PBEsol run on SnO2, point defect Sb_Sn in a sheet, 1 in 12 (remark: doubtful) finished: work function Φ = 5.24 eV
r2SCAN run on ZrRuSb (F-43m), (110) surface, 6.6 Å film finished: work function Φ = 3.86 eV
HSE12s run on monoclinic NiAu2Sn4 (C2/m, no. 12), (001)-oriented surface, 11.5 Å film finished: work function Φ = 4.61 eV
r2SCAN-L run on hexagonal Hf6NiSe2 (P-62m, no. 189), (10-10)-oriented surface, 19.0 Å film finished: work function Φ = 3.75 eV
HSE06 run on tetragonal W2IrPt (P4/mmm, no. 123), (110)-oriented surface, 5.8 Å film finished: work function Φ = 4.72 eV
TASK run on cubic TiRuIrAl (F-43m, no. 216), (110)-oriented surface, 8.5 Å film finished: work function Φ = 4.26 eV
PBEsol run on monoclinic Rb4Hg2O (C2/m, no. 12), (010)-oriented surface, 10.7 Å film finished: work function Φ = 2.07 eV
r2SCAN run on Ga2TeS, Si substituting for Ga (next to 1 Ga, 1 S and 2 Te) in a sheet, 1 in 16 (remark: doubtful) finished: work function Φ = 3.60 eV
PBEsol run on Pt3AuZn4 (P4/mmm), (110) surface, 8.1 Å film finished: work function Φ = 4.89 eV
GAM run on Fe2Co2Ge, (0001) surface slab, about 12 Å thick (on the ordered crystal's own axes), with Ni for the outermost Fe finished: work function Φ = 4.19 eV
LDA run on tetragonal Ru4AuAl5 (P4/mmm, no. 123), (110)-oriented surface, 6.4 Å film finished: work function Φ = 4.95 eV
PBEsol+SOC run on trigonal Ce2O2S (P-3m1, no. 164), (10-11)-oriented surface, 12.1 Å film finished: work function Φ = 2.38 eV
HSE06 run on monoclinic CoPt3Ni2 (C2/m, no. 12), (100)-oriented surface, 19.4 Å film finished: work function Φ = 4.75 eV
vdW-DF3-opt1 run on cubic LaYRuCu (F-43m, no. 216), (110)-oriented surface, 9.8 Å film finished: work function Φ = 3.10 eV
PBEsol run on orthorhombic Rh2AgZn3 (Cmmm, no. 65), (010)-oriented surface, 6.3 Å film finished: work function Φ = 4.90 eV
HSE06 run on MnP-type VS, (010)-oriented surface, 9.5 Å film finished: work function Φ = 4.27 eV